Compound	Space group	Case	Method	Result
monoclinic Hf5NbN6	No. 12	under uniaxial strain of +1% in the [100] direction	PBEsol	mean density of states in a window of roughly ±0.4 eV centred on EF 0.314 states/eV per atom; E_strain 1.409 meV atom⁻¹; uniaxial stress (+ tensile, − compressive) 4.229 GPa
tetragonal MgCdS2	No. 122	-	PBEsol	calculated E_gap 2.08 eV